According to DFT-LDA, a (1 0 0) slab of LaAgAl3 intermetallic in I4mm, #107 (d_slab = 10.9 Å) (remark: doubtful: it includes the strain energy of another functional's geometry) has a specific surface energy of 1.38 J/m².

At the GGA-PBEsol level, a (11-20) slab of Zn3SSeTe in P3m1, #156 (d_slab = 8.1 Å) shows a specific surface energy of 0.31 J/m².

According to PET-MAD-S 1.6 (machine-learned potential), a (1 0 0) slab of TaWSi4 (tantalum tungsten silicide) in C2/m, #12 (d_slab = 4.0 Å) has a specific surface energy of 1.94 J/m².

At the GGA-PBE level, the (001) surface of rock-salt HfN in Fm-3m (9.1 Å film) shows a specific surface energy of 1.50 J/m².

According to DFT-LDA, a (1 1 0) slab of ScGa intermetallic in Pm-3m, #221 (d_slab = 14.2 Å) (remark: doubtful: it includes the strain energy of another functional's geometry) has a specific surface energy of 1.46 J/m².

According to PET-OMat-S (machine-learned potential), the (110) surface of Mn2GaAl in Pmmm (6.5 Å film) has a specific surface energy of 1.41 J/m².

At the MACE-MPA-0+D3(BJ) (machine-learned potential) level, a (0 1 0) slab of Cd4SSeTe2 in Cm, #8 (d_slab = 8.8 Å) shows a specific surface energy of 0.34 J/m².

According to GGA-PBEsol, a (11-20) slab of In2NP in P3m1, #156 (d_slab = 3.8 Å) has a specific surface energy of 0.46 J/m².

At the PET-OMat-S (machine-learned potential) level, a (0 1 0) slab of Ge4S2SeTe in Cm, #8 (d_slab = 5.9 Å) shows a specific surface energy of 0.30 J/m².

According to r²SCAN, a (11-20) slab of MgCd2O3 (magnesium cadmium oxide) in P3m1, #156 (d_slab = 3.5 Å) has a specific surface energy of 0.84 J/m².

At the r²SCAN level, a (1 0 0) slab of TaNbSe8 (tantalum niobium selenide) in P422, #89 (d_slab = 17.7 Å) (remark: doubtful: it includes the strain energy of another functional's geometry) shows a specific surface energy of 0.08 J/m².

According to SevenNet-0 (machine-learned potential), a (1 1 0) slab of TiCrN2 (titanium chromium nitride) in P4/mmm, #123 (d_slab = 4.2 Å) has a specific surface energy of 1.03 J/m².

According to GGA-PBE, the (11-20) surface of Al3BAs4 in R3m (3.8 Å film) (remark: doubtful: it includes the strain energy of another functional's geometry) has a specific surface energy of 0.48 J/m².

According to GGA-PBEsol, a (11-20) slab of ScHfSi (scandium hafnium silicide) in P63/mmc, #194 (d_slab = 4.7 Å) has a specific surface energy of 1.40 J/m².

At the GGA-PBE level, a (1 1 0) slab of TiVSi4 (titanium vanadium silicide) in F222, #22 (d_slab = 4.1 Å) shows a specific surface energy of 1.83 J/m².

At the PET-OMAD-S (machine-learned potential) level, a (10-10) slab of V2N3 (vanadium nitride) in P-3m1, #164 (d_slab = 9.6 Å) shows a specific surface energy of 2.35 J/m².

At the GGA-PBE level, a (11-20) slab of GaBAs2 in R3m, #160 (d_slab = 3.7 Å) shows a specific surface energy of 0.33 J/m².

According to GGA-PBE, a (0 1 0) slab of TiVWN3 (titanium vanadium tungsten nitride) in Amm2, #38 (d_slab = 7.1 Å) has a specific surface energy of 2.81 J/m².

According to GGA-PBEsol, a (11-20) slab of HfWN2 (hafnium tungsten nitride) in P-6m2, #187 (d_slab = 7.4 Å) (remark: doubtful: it includes the strain energy of another functional's geometry) has a specific surface energy of 2.84 J/m².

According to GGA-PBEsol, the (11-20) surface of CdZn3O4 in P3m1 (8.2 Å film) has a specific surface energy of 0.85 J/m².

According to r²SCAN, a (10-10) slab of Mg2Pb (magnesium plumbide) in P-3m1, #164 (d_slab = 14.7 Å) has a specific surface energy of 0.53 J/m².

According to PBE+D3, a (1 0 0) slab of CsRbO2 (cesium rubidium oxide) in Imm2, #44 (d_slab = 4.2 Å) (remark: doubtful: it includes the strain energy of another functional's geometry) has a specific surface energy of 0.43 J/m².

According to PET-OMAD-S (machine-learned potential), a (11-20) slab of Al2AsSb in R3m, #160 (d_slab = 8.5 Å) has a specific surface energy of 0.61 J/m².

At the SevenNet-0 (machine-learned potential) level, a (1 0 0) slab of ThCr2Si2-type ScCo2Si2 (d_slab = 7.5 Å) shows a specific surface energy of 1.88 J/m².